First-principles data

r2SCAN+rVV10 with HSE06 band edges predicts that Fm-3m PbS(100) on F-43m CdS(100) (remark: this method missed its lab check) has a conduction offset (film less substrate) of -0.31 eV. r2SCAN predicts that LaIr₄Ge₆ [I4̄2m] has a field gradient Vzz (Ir) of 9.52 ×10²¹ V/m² and a field gradient's asymmetry (Ir) of 0.49. r2SCAN gives SrAu₂Sn₂ [C2/m] a quadrupole coupling size (Au) of 103 MHz and a highest NQR line (Au) of 59.1 MHz. r2SCAN gives Ba₄SrNb₃O₁₂ [Im3̄m] a Curie temperature of 52 K, a mean field temperature of 100 K, a Curie Weiss temperature of 100 K and a magnon bandwidth of 304 meV. r2SCAN + SOC gives Y₃Co₂ [Cmmm] a magnetic anisotropy constant of 0.021 MJ/m³ and a magnetic anisotropy energy of 0.0076 meV per magnetic atom. r2SCAN+rVV10 shifted to the HSE06 gap predicts that RbBr2F [P4/mmm] has a Abbe number of 15. r2SCAN + SOC predicts that ScCo₂NiB [P4/mmm] has an orbital moments (spins along c, Co) of 0.036 μB. r2SCAN predicts that Cs₂PtTeO₆ [P3̄m1] (at a temperature of 300 K) has a lattice thermal conductivity of 9.7 W/(m K), an isotopically pure lattice thermal conductivity of 10 W/(m K), a lattice thermal conductivity in 100 nm grains of 7.0 W/(m K), a lattice thermal diffusivity of 5.8 mm²/s and a heat capacity weighted anharmonic linewidth percent of frequency of 4.7. r2SCAN predicts that Ba2V2O7 [P-1] has a hole Frohlich coupling of 15.8. r2SCAN+rVV10 gives a Gd₂Sn₂O₇(110)/InF₃(101̄4) junction an interface dipole of -0.67 eV. PBE0 gives the complex formed by La-site Ca and La-site Sr in rhombohedral lanthanum aluminum oxide [R3̄c] a metastable transition level above valence band (-1/-2) of 0.83 eV. HSE06 predicts that CeMnInCl6 [P-31c] has a sizes of the largest moments within atomic spheres (Mn) of 4.51 μB and a sizes of the largest moments within atomic spheres (Ce) of 0.98 μB.